Computed values

Compound; Space group; Method; Fraction of the positive contribution to thermal expansion canceled by modes with negative Grüneisen parameters at 300 K (r2SCAN+U) [%]; Mean linear CTE at 300 K (r2SCAN+U, full QHA) [×10⁻⁶ K⁻¹]; Thermoelastic relaxation strength ΔTE (r2SCAN+U, T = 300 K) [parts per thousand]
triclinic MgMn2P2O8; P-1; r2SCAN+U; 13; 6.5; 3.61